Computed values

According to DFT-r2SCAN, ZrP2S6 (space group P42/m) has a r2SCAN gap without SOC of 1.90 eV.
According to DFT-r2SCAN, RbNaCeF6 (space group P-31c) has a r2SCAN gap without SOC of 3.55 eV.
According to DFT-r2SCAN, cadmium metavanadate (space group C2/m) has a r2SCAN gap without SOC of 2.93 eV.
According to DFT-r2SCAN, phosphorus oxynitride (space group Cc) has a r2SCAN gap without SOC of 5.77 eV.
At the DFT-r2SCAN level, Sr5ZnGa6S15 (space group Ama2) shows a r2SCAN gap without SOC of 3.01 eV.
According to DFT-r2SCAN, Cs2KLuF6 (space group Fm-3m) has a r2SCAN gap without SOC of 6.33 eV.
According to DFT-r2SCAN, CH3N2ORb (space group Pbca) has a r2SCAN gap without SOC of 5.03 eV.
According to DFT-r2SCAN, BaYAgF6 (space group P-31c) has a r2SCAN gap without SOC of 3.65 eV.
At the DFT-r2SCAN level, C17H13N (space group C2/c) shows a r2SCAN gap without SOC of 3.41 eV.
According to DFT-r2SCAN, Li2BeSiTe4 (space group I-4) has a r2SCAN gap without SOC of 1.75 eV.
According to DFT-r2SCAN, Sr2AlHO3 (space group I4mm) has a r2SCAN gap without SOC of 4.29 eV.
At the DFT-r2SCAN level, SrYON (space group Pbcm) shows a r2SCAN gap without SOC of 1.68 eV.